Within PBE0@PBE, a 2D slab of Al₆SSe₅ is found to have an E_vac − E_VBM of 6.80 eV.